{"compound": "stannite copper zinc germanium selenide", "method": "HSE06", "formation energy [eV/atom]": -0.49}
{"compound": "wurtzite aluminum phosphide", "system": "(0001) plane strained biaxially by -1.5%", "method": "GGA-PBEsol", "strain normal to the (0001) plane [%]": 0.816}
{"compound": "RbAu3S2", "space_group": "C2/m", "method": "r²SCAN", "remark": "doubtful", "hole mass (harmonic mean over directions) [m_e]": 1.492}
{"compound": "Mn6S4SeTe", "space_group": "Cm, No. 8", "system": "uniaxial [001] strain of +1.5%, laterally clamped", "method": "GGA-PBEsol", "remark": "not the ground state", "density of states within about 0.4 eV of the Fermi level [states/eV per atom]": 0.597, "spin polarisation near the Fermi level [%]": -23.06, "largest spin moment on one atom [μB]": 4.225, "energy relative to the unstrained cell [meV/atom]": 0.825, "uniaxial stress, positive in tension [GPa]": 0.852}
{"compound": "MnRb3Cl5", "space_group": "I4/mcm, No. 140", "method": "HISS", "shear modulus (Hill average) [GPa]": 7.39, "Young's modulus (Hill average) [GPa]": 18.61, "elastic constant C11 [GPa]": 19.00, "elastic constant C12 [GPa]": 7.38, "elastic constant C13 [GPa]": 10.59, "elastic constant C33 [GPa]": 22.06}
{"compound": "Al6MnGe2", "space_group": "P-62m, No. 189", "system": "in the MnAl6Si2 lattice", "method": "MACE-MPA-0 (machine-learned potential)", "bulk modulus [GPa]": 116}
{"compound": "Hg2ZnMgSeTe3", "space_group": "Aem2, No. 39", "method": "HSE06", "theoretical band gap [eV]": 1.00}
{"compound": "Al4Nb2Sc", "space_group": "I4/mmm, No. 139", "system": "in the LuNb2Al4 lattice", "method": "r²SCAN", "density of states within about 0.2 eV of the Fermi level [states/eV per atom]": 0.413}
{"compound": "Cu3As2O8", "space_group": "P-1, No. 2", "method": "r²SCAN", "remark": "not the ground state", "net magnetic moment [μB/atom]": 0.23}
{"compound": "IrNi4Ag", "space_group": "P3m1", "method": "HSE06", "volume [Å³/atom]": 13.1}
{"compound": "PbMgSe2", "space_group": "Pmmn", "method": "vdW-DF3-opt2", "hole mass (harmonic mean over directions) [m_e]": 0.215}
{"compound": "TiCu2Ga", "space_group": "Fm-3m", "method": "GGA-PBEsol", "elastic constant C44 [GPa]": 101.6, "Poisson's ratio (Hill average)": 0.351}